{"formula": "Y2Ru2Si", "sg": "C2/c, #15", "xc": "r2SCAN meta-GGA", "unscreened Drude plasma energy [eV]": 2.20, "unscreened plasma energy (minimum over polarisation directions) [eV]": 1.66, "first (lowest) plasmon energy [eV]": 14.87, "solar absorptivity of the opaque material [%]": 44, "visible light transmission (VLT) through a 10 nm film [%]": 21, "bandwidth of hyperbolic dispersion [eV]": 0.00}
{"formula": "CoPtAl2", "sg": "P4/mmm", "xc": "r2SCAN meta-GGA", "unscreened Drude plasma energy [eV]": 6.28, "unscreened plasma energy (minimum over polarisation directions) [eV]": 5.41, "first (lowest) plasmon energy [eV]": 20.29, "solar absorptivity of the opaque material [%]": 42, "visible light transmission (VLT) through a 10 nm film [%]": 40, "bandwidth of hyperbolic dispersion [eV]": 0.00}
{"formula": "HoPdZn", "sg": "P-62m, #189", "xc": "r2SCAN meta-GGA", "unscreened Drude plasma energy [eV]": 3.92, "unscreened plasma energy (minimum over polarisation directions) [eV]": 3.33, "first (lowest) plasmon energy [eV]": 12.87, "−ε′/ε″ (633 nm)": 0.63, "solar absorptivity of the opaque material [%]": 36, "visible light transmission (VLT) through a 10 nm film [%]": 37}
{"formula": "Sr2CaPd2", "sg": "Immm, #71", "xc": "r2SCAN meta-GGA", "unscreened Drude plasma energy [eV]": 3.39, "unscreened plasma energy (minimum over polarisation directions) [eV]": 2.94, "first (lowest) plasmon energy [eV]": 5.74, "−ε′/ε″ (633 nm)": 0.63, "solar absorptivity of the opaque material [%]": 45, "visible light transmission (VLT) through a 10 nm film [%]": 48}
{"formula": "Sr2Pd3PtSn4", "sg": "P-4m2, #115", "xc": "r2SCAN meta-GGA", "unscreened Drude plasma energy [eV]": 4.93, "unscreened plasma energy (minimum over polarisation directions) [eV]": 3.12, "first (lowest) plasmon energy [eV]": 11.96, "−ε′/ε″ (633 nm)": 1.1, "solar absorptivity of the opaque material [%]": 33, "visible light transmission (VLT) through a 10 nm film [%]": 45}
{"formula": "Ca2CuAg", "sg": "Amm2", "xc": "r2SCAN meta-GGA", "unscreened Drude plasma energy [eV]": 4.99, "unscreened plasma energy (minimum over polarisation directions) [eV]": 4.25, "first (lowest) plasmon energy [eV]": 8.72, "−ε′/ε″ (633 nm)": 0.87, "solar absorptivity of the opaque material [%]": 30, "visible light transmission (VLT) through a 10 nm film [%]": 42}
{"formula": "LaRu2Sn2B", "sg": "P4/mmm, #123", "xc": "r2SCAN meta-GGA", "unscreened Drude plasma energy [eV]": 3.69, "unscreened plasma energy (minimum over polarisation directions) [eV]": 3.24, "first (lowest) plasmon energy [eV]": 8.88, "solar absorptivity of the opaque material [%]": 52, "visible light transmission (VLT) through a 10 nm film [%]": 34, "bandwidth of hyperbolic dispersion [eV]": 0.00}
{"formula": "Mg2PdBi2", "sg": "Ibam, #72", "xc": "r2SCAN meta-GGA", "unscreened Drude plasma energy [eV]": 4.19, "unscreened plasma energy (minimum over polarisation directions) [eV]": 3.95, "first (lowest) plasmon energy [eV]": 1.95, "transparency bandwidth above the plasmon resonance [eV]": 0.00, "−ε′/ε″ (633 nm)": 0.29, "solar absorptivity of the opaque material [%]": 44}